Calculated properties

Al$_8$Mn$_4$La (space group I4/mmm, tetragonal), (001) biaxial strain, ε = -1.5%
functional: GGA-PBEsol
electronic density of states near the Fermi level (within about 0.4 eV): 0.715 states/eV per atom
spin polarisation near the Fermi level: -15.49 %
maximum atom-resolved spin moment: 2.090 Bohr magnetons
energy relative to the unstrained structure: 6.183 meV per atom
mean biaxial stress (tension positive): -4.202 GPa

Mn2Co3Pt3 (space group P-4m2)
functional: MACE-MPA-0 (machine-learned potential)
remark: without LO-TO splitting
highest-frequency Γ mode without LO–TO splitting: 235 cm⁻¹